1. Ca3Co(CN)3 (P63/m), at 300 K: DFT (r2SCAN) median group velocity vg of the heat carriers in the direction of maximum thermal conductivity 2.3 km s⁻¹, median phonon lifetime (heat-carrying modes, κ_max direction) 3.7 ps
2. MgS2O6F2 (P-3), at 300 K: r²SCAN+rVV10 median group velocity vg of the heat carriers in the direction of maximum thermal conductivity 2.0 km s⁻¹, median phonon lifetime (heat-carrying modes, κ_max direction) 3.2 ps
3. GeO2 (I-4m2), at 300 kelvin: DFT (r2SCAN) median vg (heat carriers, lowest-κ direction) 1.8 km s⁻¹
4. Zn4P6N12S (I-43m), at 600 kelvin: DFT (r2SCAN) median group velocity vg of the heat carriers 4.1 km s⁻¹
5. botallackite (Cu2(OH)3Cl), at 300 kelvin: r²SCAN+rVV10 median vg (heat carriers, lowest-κ direction) 1.7 km s⁻¹, median phonon scattering time for heat-carrying modes in the direction of poorest heat conduction 14 ps
6. Co4B6O13 (I-43m), at 300 K: r²SCAN+U median group velocity vg of the heat carriers 4.4 km s⁻¹
7. V2O5 (Cc), at 300 kelvin: DFT (r2SCAN) median group velocity vg of the heat carriers in the direction of maximum thermal conductivity 2.7 km s⁻¹
8. SiH (P-3m1), at 300 kelvin: r²SCAN+rVV10 median vg (heat carriers, lowest-κ direction) 1.8 km s⁻¹, median phonon scattering time for heat-carrying modes in the direction of poorest heat conduction 5.3 ps
9. Zn4B6O13 (I-43m), at 600 kelvin: DFT (r2SCAN) median group velocity vg of the heat carriers 4.3 km s⁻¹
10. CsCrP2S7 (C2), at 300 kelvin: DFT (r2SCAN) median group velocity vg of the heat carriers 1.4 km s⁻¹
11. BiTa7O19 (P-6c2), at 300 kelvin: DFT (r2SCAN) median vg (heat carriers, lowest-κ direction) 1.4 km s⁻¹
12. Mn(SeO4)2 (C2/m), at 300 kelvin: r²SCAN+rVV10 median vg (heat carriers, lowest-κ direction) 0.88 km s⁻¹, median phonon scattering time for heat-carrying modes in the direction of poorest heat conduction 2.6 ps
13. Sr6Y2Al4O15 (C2), at 300 kelvin: DFT (r2SCAN) median group velocity vg of the heat carriers 2.1 km s⁻¹
14. TeS (P1), at 300 kelvin: r²SCAN+rVV10 median group velocity vg of the heat carriers 1.7 km s⁻¹